{"formula": "orthorhombic ZrHfC", "sg": "Imma", "case": "(101) face", "xc": "r²SCAN", "E_surf [J m⁻²]": 2.37}
{"formula": "ThMgC", "sg": "P4/nmm", "case": "(111) surface", "xc": "r²SCAN", "E_surf [J m⁻²]": 1.05}
{"formula": "scheelite-type CaMoO4", "sg": "I41/a", "case": "(112) surface", "xc": "r²SCAN", "E_surf [J m⁻²]": 0.63}
{"formula": "tetragonal RhMnPrSi₂", "sg": "I-4m2", "case": "(103) face", "xc": "r²SCAN", "E_surf [J m⁻²]": 1.52}
{"formula": "tetragonal CoLaSb₂", "sg": "P4/nmm", "case": "(101) face", "xc": "r²SCAN", "E_surf [J m⁻²]": 0.79}
{"formula": "tetragonal Pt₆NiTi", "sg": "P4/mmm", "case": "(113) face", "xc": "r²SCAN", "E_surf [J m⁻²]": 2.09}
{"formula": "BiGaO3", "sg": "Pcca", "case": "(012) surface", "xc": "r²SCAN", "E_surf [J m⁻²]": 0.65}
{"formula": "MgTeO4", "sg": "P2/c", "case": "(10-1) surface", "xc": "r²SCAN", "E_surf [J m⁻²]": 1.14}